DFT results

formula & space group & functional & remark & E_mix (ref. Al4Co and Al4Ni, both Cmmm) [meV atom⁻¹] \\
\hline
Al12Co2Ni & C2/m & r2SCAN-L & doubtful: it includes the strain energy of another functional's geometry & 26.66 \\